[PBE] B2 CoAl, neutral Co vacancy defect (VCo), 32-site supercell: spin polarisation near the Fermi level = 2.05 %, largest spin moment on one atom = 0.116 μB
[WC] awaruite (Ni₃Fe), (111) surface plane, 4.0-Å-thick slab (remark: doubtful): spin polarisation near the Fermi level = -73.99 %